A sheet of In2ZrI6 [R-3] (1 layer) was studied in hybrid DFT (HSE06), where its ionization energy equals 5.91 eV. Within hybrid DFT (HSE06), Ga₆Ti [P6₃/mmc] is found to have a density of states within about 0.4 eV of the Fermi level of 0.332 states/eV per atom. A neutral vacant Ca site (VCa) in PtPdCaGe₂ [I4̄m2] (25-atom cell) was studied in HISS, where its density of states within about 0.4 eV of the Fermi level equals 0.383 states/eV per atom. Within hybrid DFT (HSE06), the (10-10) surface of CsCaI3 [R-3c] (5.0 Å film) is found to have an ionization energy of 7.11 eV. Within DFT (r2SCAN), a (112̄0)-cut slab of Al₂Pt₄YMg (about 9 Å thick (on the ordered crystal's own axes), with Li for the outermost Mg) is found to have a density of states within about 0.2 eV of the Fermi level of 0.439 states/eV per atom. Substitutional Sb on the Al site (SbAl) in tetragonal AlPt₃ [P4/mbm] (1 in 8) was studied in DFT (r2SCAN), where its density of states within about 0.4 eV of the Fermi level equals 0.463 states/eV per atom. Within hybrid DFT (HSE06), substitutional Ag on the Pt site (AgPt) in SnPt₂Y₂ [P4/mbm] (1 in 12) is found to have a density of states within about 0.4 eV of the Fermi level of 0.393 states/eV per atom. Within PET-OMat-S (machine-learned potential), CuAg₅ [P4/mmm] is found to have an energy of formation of 0.04 eV/atom. A neutral Pt-on-Pd antisite (site 2 of 7) in PtPd14Bi [Amm2] (32-atom cell, from the pure elements) was studied in rev-vdW-DF2 (remark: doubtful: it includes the strain energy of another functional's geometry), where its defect formation energy equals 0.01 eV. Mo₂WO₈ [P3̄m1] was studied in hybrid DFT (HSE06) (remark: doubtful: it includes the strain energy of another functional's geometry), where its energy of formation equals -1.90 eV/atom. Within hybrid DFT (HSE06), substitutional Li on the Na site (LiNa) (next to 4 F and 2 H) in Na₄HF₃ [Pm3̄m] (1 in 16) is found to have a computed widest gap near the Fermi level of 6.758 eV and a computed gap between filled and empty levels of 6.758 eV. Substitutional F on the O site (FO) (next to 5 Cd and 1 Zn) in ZnCd₄Mg₃O₈ [Pmm2] (12.5% F) was studied in hybrid DFT (HSE06), where its computed gap between filled and empty levels equals 0.000 eV. Within DFT (PBEsol), CuPd₂Ta [I4/mmm] (remark: without LO-TO splitting) is found to have a top optical phonon of 226 cm-1. Substitutional Ag on the Ti site (AgTi) in orthorhombic TiLaO₃ (1 in 8) was studied in DFT (LDA), where its density of states within about 0.4 eV of the Fermi level equals 0.408 states/eV per atom. Within GAM, NbTaTi₂C₄ [P4mm] is found to have a density of states within about 0.2 eV of the Fermi level of 0.268 states/eV per atom. In₇Al [P6̄m2] was studied in DFT (PBEsol), where its volume equals 24.7 Å³/atom.